DFT results

- trigonal SrMgPd2Ga2 in P-3m1: r²SCAN absorptive part of the interband relative permittivity at 3 eV 5.6, absorptive part of the interband relative permittivity at 5 eV 4.9
- orthorhombic V2IrGa in Immm: r²SCAN absorptive part of the interband relative permittivity at 3 eV 20, absorptive part of the interband relative permittivity at 5 eV 13